CaLaAl3O7 [Cmm2]; HSE; theoretical minimum vertical gap between the valence and conduction bands: 6.20 eV; bandgap calculated with spin–orbit coupling (SOC): 6.03 eV
SrPb<sub>3</sub>Br<sub>8</sub> [R-3m]; HSE; theoretical minimum vertical gap between the valence and conduction bands: 3.82 eV; bandgap calculated with spin–orbit coupling (SOC): 3.10 eV; theoretical min. direct gap (incl. SOC): 3.28 eV
AgCd<sub>2</sub>(PO<sub>4</sub>)<sub>2</sub> [P-1]; r²SCAN; theoretical minimum vertical gap between the valence and conduction bands: 0.97 eV
Cs<sub>2</sub>SrU<sub>2</sub>O<sub>7</sub> [I4/mmm]; HSE; theoretical minimum vertical gap between the valence and conduction bands: 3.77 eV
Rb<sub>2</sub>WClF<sub>6</sub> [P1]; HSE; theoretical minimum vertical gap between the valence and conduction bands: 2.18 eV
Ba<sub>3</sub>LaRh<sub>2</sub>O<sub>9</sub> [P-3m1]; HSE; theoretical minimum vertical gap between the valence and conduction bands: 0.72 eV
LiScNiSi [F-43m]; HSE; theoretical minimum vertical gap between the valence and conduction bands: 1.35 eV; bandgap calculated with spin–orbit coupling (SOC): 0.94 eV
Y<sub>6</sub>NbO<sub>12</sub> [R-3]; HSE; theoretical minimum vertical gap between the valence and conduction bands: 1.75 eV